First-principles data

an adatom of Pt on free-standing monolayer GaS by dielectric-dependent range-separated hybrid r2SCAN (remark: an unsure charge correction; such values missed their lab check) → trap level E_t − E_v (−/2−) 3.94 eV, trap depth E_c − E_t (−/2−) 0.35 eV, (-1/-2) charge transition level relative to the vacuum level -3.39 eV
Mg atom dissolved interstitially in amorphous Zr41Si11N48, largest interstitial voids as initial sites, relaxed, arithmetic mean over sites by PBEsol on r2SCAN geometries (remark: the same calculation in r2SCAN missed its lab check; a learned potential made the glass; other atoms move most in some hops; some hops don't start from their lowest state; the glass settled further at some sites; single hops understate the barrier to diffusion) → smallest single-jump activation barrier 1.05 eV, solution energy at the saddle point of the lowest-barrier hop, relative to bulk Mg 1.01 eV
gaseous Ir(CH3O)3F3 by PW6B95-D3(BJ)//ωB97X-D3(BJ) (remark: the doublet is spin-contaminated, so the true gap may be twice this; strong spin-orbit coupling is left out) → ΔE(doublet − quartet) 14.1 kJ mol⁻¹
(101)-oriented alpha-cristobalite SiO2 with 4.9 Q3 Si-OH surface sites per nm², band of the bend of OH bonded to Hf (mixed with the bend of OH bonded to Hf and Si; one mode per cell) at the reacting site after the step Hf-O-H* + SiCl4 → Hf-O-SiCl3* + HCl (earlier: HfCl4 binds at O-H and loses Cl as HCl, then H2O replaces the grafted group's Cl with OH, releasing HCl (three times)), simulation cell of 1.6 nm² by PBEsol (remark: not checked against measurements; another conformer than in r2SCAN+rVV10; a dipole slope is far from the other methods'; the product may have lower forms; less sure, as it couples to atoms that were held; rough, from few k-points) → integrated IR absorption intensity per cell, summed over both in-plane polarisations 210 km/mol
amorphous Ga-Zn mixed oxide with a molar Ga-to-Zn ratio of 5:1, O atom (neighbours Ga at 1.80 Å (which has 4 O), Ga at 1.80 Å (4 O); 2.58 Å from the defect) at an O vacancy with one H 2.9 Å away (charge -1; as H on metal; the missing O was bonded to 3 Ga; the metals nearest to the vacant site are Ga at 1.5 Å, Ga at 1.6 Å, Ga at 2.1 Å, Ga at 3.1 Å and Ga at 3.5 Å) by r2SCAN (remark: such values missed their lab check; a learned potential made the glass; metals trap two of the electrons) → NQCC C_Q for ¹⁷O -6.75 MHz, quadrupole asymmetry parameter η 0.09
aqueous conversion of [Sn(C5H7O2)(OH)(H2O)] (distorted seesaw, singlet, ligand bound by 2 carbonyl O) to [Sn(C5H7O2)(OH)] (trigonal pyramidal, singlet, ligand bound by 2 carbonyl O), balanced by liquid water; ligand, in any protonation state: acetylacetonate by LC-ωPBE-D3(BJ)/SMD//B3LYP-D4 with no outer waters (remark: not checked against measurements) → ΔG°(25 °C) -13.1 kJ mol⁻¹
PF3-precovered Mo(110) (3.6 PF3 per nm²) with adsorbed CH2CH2I, A = 1.12 nm² by rev-vdW-DF2 → d_min(C–Mo), adsorbate C to surface Mo 2.32 angstrom, d_min(H–Mo), adsorbate H to surface Mo 2.06 angstrom, d_min(I–Mo), adsorbate I to surface Mo 2.79 angstrom, maximum C-H bond length within the adsorbate 1.15 angstrom, C–C bond length in the adsorbate 1.50 angstrom, d(C–I) in the adsorbate 2.33 angstrom
amorphous Ga-Zn mixed oxide with a molar Ga-to-Zn ratio of 1:1, O atom (bonded to 3 Ga; 3.06 Å from the defect) at an O vacancy with one H 2.8 Å away (charge -1; as H on metal; the missing O was bonded to 2 Ga and 1 Zn; the metals nearest to the vacant site are Ga at 1.5 Å, Zn at 1.9 Å, Ga at 2.1 Å, Zn at 3.3 Å and Ga at 3.4 Å) by LAK on r2SCAN geometries (remark: such values missed their lab check; a learned potential made the glass; metals trap two of the electrons; the sign means little, as η is near 1) → NQCC C_Q for ¹⁷O -4.57 MHz
amorphous In-Ga-Zn oxide (In:Ga:Zn = 1:3:6), O atom (bonded to 2 Ga and 1 Zn; 2.92 Å from the defect) at an O vacancy (charge 0; the missing O was bonded to 1 Ga and 3 Zn; nearest metals Zn at 1.5 Å, Ga at 2.2 Å, Zn at 2.4 Å, Zn at 2.6 Å and Ga at 3.1 Å) by r2SCAN (remark: such values missed their lab check; a learned potential made the glass; it may ionize in a larger cell) → NQCC C_Q for ¹⁷O 4.01 MHz, quadrupole asymmetry parameter η 0.69
HfO4Zr (space group Pc), La_Zr-Y_Hf pair, polar orthorhombic phase, Hf and Zr in alternate (001) planes, charge 0, atom: Zr with 8 O at 2.00 to 2.51 Å, 3.5 Å from the defect by r2SCAN ΔSCF (remark: such values missed their lab check, which had only other elements) → Zr 3d core-level binding energy shift from the defect-free crystal 0.03 eV, Zr 3d BE shift due to initial-state effects, relative to the perfect lattice 0.00 eV, core-hole screening component of the zirconium 3d XPS chemical shift vs. the defect-free crystal 0.03 eV
reaction MoI4* → MoI3* + I* on Si-terminated tetragonal MoSi2(112) precovered with 4.0 N(CH3)2 per nm², A = 1.24 nm² by rev-vdW-DF2 (remark: this method missed its lab check on clean surfaces' barriers; it may split as it lands; the saddle has no imaginary mode on a rigid slab; the layer rearranges into a higher form than its reference, and a lower one may exist) → activation energy from the adsorbed reactant 0.93 eV
β-Si3N4(0001) surface terminated with 6.0 NH2 and 6.0 NH per nm², band of the antisymmetric Si-N stretch of N bonded to Hf and two Si (one mode per cell) at the reacting site after the step N-H* + N-HfCl3* → (N)2HfCl2* + HCl (earlier: HfCl4 binds at N-H and loses Cl as HCl), simulation cell of 1.5 nm² by r2SCAN+rVV10 (remark: not checked against measurements; the product may have lower forms) → out-of-plane IR intensity per cell 51 km/mol
H-terminated Si(001)-(2×1), those unreacted Si-H bonds that were held in place (14 per cell) around the step BH3(g) + H* → BH2* + H2(g) (at a surface Ge atom next to Ge), simulation cell of 2.4 nm² by finite-field PBEsol (remark: not checked against measurements; the product may have lower forms; each bond is taken as a local mode) → total infrared stretching intensity after the reaction step, polarised perpendicular to the surface 162 km/mol
C dangling bond (backed by three Si, a C adatom over a second-layer C) with added OH near the interface of SiO2 on the polar faces of 4H-SiC, depth 0.4 Å from interface 1 into amorphous SiO2, 4H-SiC Si face (0001) by HSE06 (remark: one site in one model; the defect moves or rebonds away from this site; its depth differs with its charge) → total spin magnetization in charge state +1 1 μ_B, Hirshfeld spin population of the most spin-polarized atom, Si, charge state +1 0.25 μ_B
Si vacancy near the interface of HfO2/SiO2 on (110)-oriented Si, 6.5 Å into the Si from interface 4, the lower (110) face of Si against SiO2, at a site bonded to 4 Si, Fermi level at the VBM of Si, against Si by HSE06 (remark: one site in one model; not checked against measurements) → defect formation energy E_f for q = 0 4.06 eV
cubic Y2O3 (space group Ia-3), Ca on Y's site next to Zr on Y's site, charge 0, on the Y site with 6 O at 2.28 Å and the Y site with 6 O at 2.25 to 2.33 Å, atom: Zr with 6 O at 2.06 to 2.23 Å, part of the defect by PBEsol ΔSCF on r2SCAN geometries (remark: such values missed their lab check, which had only other elements) → Zr 3d binding energy minus that of zirconium substituting for yttrium in charge state +1 -0.35 eV
[Ge(C9H6NO)(OH)3](aq), trigonal bipyramidal, singlet, ligand bound by 1 phenolic O and 1 ring N; ligand, in any protonation state: 8-hydroxyquinolinate by ωB97M-V/SMD//B3LYP-D4 with no outer waters → Ge IAO atomic charge 1.70 e, intrinsic atomic orbital charge on the 8-hydroxyquinolinate ligand -0.23 e, average net charge per OH⁻ ligand from IAO population analysis -0.49 e, IAO partial charge of the most positively charged hydrogen atom 0.407 e
amorphous Ga-Zn mixed oxide with a molar Ga-to-Zn ratio of 1:2, O atom (bonded to 1 Ga and 3 Zn; 2.86 Å from the defect) at an O vacancy holding two H (charge +2; as one H on metal and a hydroxyl; the missing O was bonded to 1 Ga and 3 Zn; nearest metals Ga at 1.7 Å, Zn at 2.1 Å, Zn at 2.3 Å, Zn at 2.9 Å and Ga at 3.4 Å) by HSE06 on r2SCAN geometries (remark: such values missed their lab check; a learned potential made the glass) → NQCC C_Q for ¹⁷O 3.47 MHz
the second intermediate in the aqueous cleavage of the Ge-Ge bond of GeH2-Ge on an edge of a ten-atom cage cut from germanium and capped with H, as on a (100) face (a cluster model of germanium) by F⁻, 3 further explicit waters, etchant at 1 mol/L, direct path with no adduct; at this point: with the bond broken and a new group on the center by ωB97M-V/SMD//B3LYP-D4 → net atomic charge of the germanium centre from intrinsic atomic orbitals 0.70 e, IAO charge on the leaving Ge -0.37 e
SF6 adsorbed on hydroxylated β-Ga2O3(010), with 5.8 terminal OH and 5.8 bridging OH per nm², coverage 0.73 per nm², intact by HSE06-D3//r2SCAN+rVV10 (remark: not checked against measurements) → adsorption energy, negative when adsorption is favourable -0.29 eV
F loss from HfF4* to give HfF3* and F* on the Si-terminated (210) facet of HfSi (axis convention b < c < a) by harmonic transition-state theory on r2SCAN+rVV10//rev-vdW-DF2 (remark: the same calculation in rev-vdW-DF2 missed its lab check on barriers) → log10 k_fwd (s⁻¹) at 200 °C 3.5, log10 k_fwd (s⁻¹) at 300 °C 5.3, log10 k_fwd (s⁻¹) at 400 °C 6.5, log10 of the reverse rate coefficient in s⁻¹ per surface site at 300 °C, for unit coverages of the reacting species 9.1, log10 of the reaction probability per incident gas molecule at 300 °C 0.0
the reaction cyclo[C(CH2CH3)(SiI3)CHCHCHCH]* → cyclo[C(CH2CH3)(SiI2)CHCHCHCH]* + I* on Ni/Si-terminated NiSi(010) (axes b < a < c) by rev-vdW-DF2 (remark: this method missed its lab check; the surface itself rearranges; further bonds break past the saddle) → activation energy from the adsorbed reactant 0.49 eV, transition-state energy referenced to the vapour-phase reactant -1.68 eV
SiO2 over Si3N4, Si atom (bonded to 3 N at 1.80 to 2.12 Å; 3.4 Å from the defect's centre; 6.3 Å into the amorphous Si3N4 from the other interface) at an N vacancy (charge -2; spin moment 1 μB; 4.6 Å into the amorphous Si3N4 from the interface) in a stack by HSE06 (remark: one small model of the interface; atoms move off their sites) → IAO partial charge on Si in the ground state 0.59 e
CH3C adsorbed on Al-terminated D023-ZrAl3(110) by RPBE//rev-vdW-DF2 (remark: the same calculation in rev-vdW-DF2 missed its lab check) → formation energy ΔE_f with respect to gaseous CH4 and H2 2.58 eV